Computed values

initially bare Rh(111), after adsorbing 24.1 O per nm², 0.75 nm² cell by r2SCAN+rVV10 (remark: a rebuilt layer, which a real surface needn't reach; from a provisional projection; r2SCAN+rVV10's magnetism here may be an artefact) → pre-modification mean ICOHP of intact back bonds to Rh for lifted surface Rh coordinated by 4 added O -1.31 eV, mean ICOHP of unbroken backbonds to Rh after surface modification (lifted surface Rh bound to 4 of the added O atoms) -0.79 eV